Calculated properties

1. perovskite strontium hafnium sulfide in Pnma: DFT-HSE06 calculated Eg^dir 1.51 eV, bandgap calculated with spin–orbit coupling (SOC) 1.51 eV, calculated Eg^dir (with SOC) 1.51 eV